Simulation summary

When a surface Hf atom (bonded to 4 O and 2 F, and to O of the adsorbate; 3.3 Å below the adsorbate-free surface's top heavy atom) beside intact adsorbed hexafluoroacetylacetone (enol) on amorphous HfO₂ with 6.7 F atoms/nm² (surface concentration Γ = 0.84 nm⁻²) is calculated with PBEsol ΔSCF on r²SCAN+rVV10 geometries (remark: its lab check passed, but had no case like this; one small patch, and a learned potential made the glass; the surface is metastable, as it has a lower form; its calibration, in a metal, may not carry over; a bond of the surface opens; less sure for a transition metal in a compound), the Hf 4f7/2 binding energy (referenced to the vacuum level of the adsorbate-free surface, calibrated to one measured line) is 22.40 eV.